Simulation summary

Task: estimate the r2SCAN+rVV10 result for CO<sub>2</sub> adsorbed on silicon (100)-(2×1) terminated with one F per dimer atom (adsorbed as the whole molecule, 0.85 per square nanometre) (remark: at best metastable, as a reacted form is lower in r2SCAN+rVV10).
Answer: shortest nonbonded O···Si distance between adsorbate O and surface Si 3.09 Å and largest change in C-O bond length on adsorption 0.007 Å